First-principles data

With r2SCAN meta-GGA, we obtain for the N_O–V_Al center in theta-Al2O3 (charge 0, at a 3-fold site of O, Cs symmetry, atom: the defect's N, with 1 O as neighbours) a single-atom (Einstein) wavenumber (stiffest axis, with all other atoms held) of 1031 cm-1, a single-atom (Einstein) wavenumber (middle axis, with all other atoms held) of 323 cm-1 and a single-atom (Einstein) wavenumber (softest axis, with all other atoms held) of 269 cm-1.
Calculations on a Zn atom (bonded to 2 O of the surface) of the adsorbed product of the step O-H* + O-ZnEt* → (O)2Zn* + C2H6 (earlier: ZnEt2 binds at O-H and loses Et as C2H6) on hydroxylated monoclinic HfO2(-111), with 2.3 terminal OH and 2.3 bridging OH per nm² (coverage 0.76 per nm²) with PBEsol ΔSCF on r2SCAN+rVV10 geometries (remark: its lab check passed, but had no case like this; its calibration, in a metal, may not carry over; the product may have lower forms) yield a core-level Zn 2p3/2 binding energy (from the vacuum level of the adsorbate-free surface, calibrated to one measured line) of 1027.85 eV.
With PBEsol on HSE06 geometries, we obtain for an O vacancy with added F (charge 0; spin moment 1 μB; 1.0 Å into the amorphous SiO2 from the interface at the Si face (0001) of 4H-SiC; nearest its centre are F at 0.1 Å, Si at 1.7 Å and Si at 2.2 Å) in a stack of SiO2 on the polar planes of SiC (4H polytype) (remark: atoms' shifts narrowly missed their lab check; one small model of the interface) an initial-state O 1s binding-energy shift caused by the defect (one atom 3.1 Å from the defect's centre) of 0.08 eV, an initial-state C 1s binding-energy shift caused by the defect (one atom 3.1 Å from the defect's centre) of 0.14 eV, an initial-state O 1s binding-energy shift caused by the defect (one atom 3.2 Å from the defect's centre) of 0.08 eV, an initial-state O 1s binding-energy shift caused by the defect (mean over 2 atoms 3.3 Å from the defect's centre) of 0.08 eV, an initial-state Si 2p binding-energy shift caused by the defect (one atom 3.4 Å from the defect's centre) of 0.05 eV and an initial-state Si 2p binding-energy shift caused by the defect (mean over 2 atoms 3.5 Å from the defect's centre) of 0.03 eV.
Calculations on the reaction Ni(iPr-dad)2* → Ni(CH3CH(CH3)NCHCHNC(CH3)CH3)(iPr-dad)* + H* on Ni/Si-terminated NiSi(111) precovered with 7.8 Ni per nm² (1.54 nm² cell, iPr-dad: 1,4-diisopropyl-1,4-diazabutadiene) with r2SCAN+rVV10//rev-vdW-DF2 (remark: the same calculation in rev-vdW-DF2 missed its lab check on clean surfaces' barriers; the barrier may be too high, as the path starts above the reactants' lowest state; it binds differently on the clean surface) yield an energy of the transition state less that on the clean surface, both relative to the gas of -0.37 eV.
Calculations on a Zn atom (bonded to 4 O; to 5 O without the defect; 3.27 Å from the defect) at an O vacancy with one H 2.6 Å away (charge -1; as H on metal; the missing O was bonded to 2 In and 1 Zn; the metals nearest to the vacant site are In at 1.5 Å, In at 1.9 Å, Zn at 3.3 Å, Zn at 3.4 Å and Zn at 3.5 Å) in low-density a-InGaZnO4 (ρ = 5.53 g/cm³) with r2SCAN meta-GGA (remark: not checked against measurements; a learned potential made the glass; the structure isn't a minimum in HSE06; metals trap two of the electrons, and in HSE06 such forms are almost never as stable as charge +1; without the cell's charged background, about 0.2 eV higher per unit of positive charge; with the core hole its sign may differ) yield an initial-state Zn 1s binding-energy shift (relative to its element's mean in the defect-free film) of 0.42 eV and an initial-state Zn 1s binding-energy shift (relative to the same atom without the defect) of 0.42 eV.
Calculations on F on O's site next to Ga on Hf's site in HfZrO4 (Pc) (polar orthorhombic phase, Hf and Zr in alternate (001) planes, charge -1, spin 1/2, on the O site with 2 Hf and 1 Zr at a mean 2.11 Å, about C1 symmetry, nucleus: Zr with 7 O at 2.01 to 2.30 Å, 3.45 Å from the atom with the most spin) with HSE06 hybrid DFT (remark: this charge is never the stable one) yield a net spin on the atom (in its Voronoi cell) of 0.010 electrons, a net s spin on the atom (in its PAW sphere) of 0.001 electrons and a net d spin on the atom (in its PAW sphere) of 0.007 electrons.
With r2SCAN+rVV10, we obtain for a gain peak (mostly the umbrella of CH3 bonded to C) in the infrared difference spectrum (after less before, reacting groups only, field normal to the surface, 20 cm-1 line width) of the step Ru(dmbd)(CO)3 → Ru(dmbd)(CO)2* + CO* (dmbd = 2,3-dimethylbutadiene) on clean Mo(110) (1.1 nm² cell) (remark: not checked against measurements; the product may have lower forms) an infrared intensity gained (per cell, as that of one line of the same height) of 1.8 km/mol.
With PBE0-D3(BJ) on r2SCAN+rVV10 geometries, we obtain for the reaction Si-C + CH3OH → Si-OCH3 + H-C of one molecule with one Si-C bond in amorphous SiBCN with 8% H (modelled as Si28B24N54C8H10) (at one 1.9 Å bond picked as typical, with the attacked Si bonded to 2 N and 2 C, and the leaving C to 2 B and 2 Si at angles of 95°, 115° and 130° to the bond) (remark: the glass is a bond-switching model; this glass's gap and easiest reactions may be those of defects) a theoretical gap of the cell at Γ (before the molecule comes) of 4.30 eV and a theoretical gap of the cell at Γ (with the molecule beside it, before it reacts) of 4.38 eV.
With ωB97M-V/SMD//B3LYP-D4, we obtain for aqueous Si-O hydrolysis of low-k OSG (cluster model Si(CH3)F2-OSiH3) (3 further explicit waters, in pure water, associative path) (remark: this method missed its lab check; the change with temperature is unreliable) a Gibbs energy barrier at 80 °C (largest rise from the reactants or any minimum reached first) of 83.4 kJ/mol, a log10 of the Eyring rate per bond in s⁻¹ (80 °C, in pure water) of 0.5, a Gibbs energy barrier at 160 °C (largest rise from the reactants or any minimum reached first) of 97.6 kJ/mol and a log10 of the Eyring rate per bond in s⁻¹ (160 °C, in pure water) of 1.2.
With HSE06 on r2SCAN geometries, we obtain for an O atom (bonded to 2 In and 1 Ga; 3.04 Å from the defect) at an O vacancy (charge 0; the missing O was bonded to 3 In and 1 Ga; nearest metals Ga at 1.5 Å, In at 2.0 Å, In at 2.4 Å, In at 2.5 Å and Ga at 3.5 Å) in In-Ga-O in the amorphous phase (In:Ga at. ratio 1:1) (remark: such values missed their lab check; a learned potential made the glass) a quadrupole coupling C_Q of ¹⁷O of 4.98 MHz.
Calculations on the band of the O-H stretch of OH bonded to Hf (one mode per cell) at the reacting site before the step O-HfCl2(OH)* + H2O → O-HfCl(OH)2* + HCl (earlier: HfCl4 binds at O-H and loses Cl as HCl, then H2O replaces the grafted group's Cl with OH, releasing HCl) on low-cristobalite SiO2(101) (single-silanol coverage: 4.9 nm⁻²) (1.6 nm² cell) with r2SCAN+rVV10 yield a mean length of the stretching bonds of 0.963 Å and a Cartesian force constant between the bond's two atoms (along the bond) of 49.5 eV/Å².
With LAK on r2SCAN geometries, we obtain for an O atom (bonded to 3 Ga at 1.89 to 1.94 Å) in Ga-Zn-O in the amorphous phase (Ga:Zn at. ratio 5:1) (defect-free, quenched sample 7) (remark: such values missed their lab check; a learned potential made the glass) a quadrupole coupling C_Q of ¹⁷O of 6.62 MHz.